First-principles data

Compound  System  Theory  Remark  Base-10 logarithm of the reverse rate constant (s⁻¹) including zero-point energy at 125 °C  Base-10 logarithm of the reverse rate constant (s⁻¹) including zero-point energy at 400 °C
a regular Si-O bond near the interface of amorphous SiO2 on amorphous InGaZnO4  0.1 Å into the amorphous InGaZnO4 from interface 2, total charge 0, reaction: Si-O + H2O → Si-OH + H-O  RPBE + transition-state theory with a kT/h prefactor  one path at one site in one model; the products have a lower arrangement; not checked against measurements  4.1  8.0
ordinary bond between two Si atoms near the SiO₂/Si(001) boundary in model 3  1.6 Å into the Si from interface 1, total charge 0, reaction: Si-Si + H2 → Si-H + H-Si  HSE06 + transition-state theory with a kT/h prefactor  one path at one site in one model; not checked against measurements  -6.9  1.4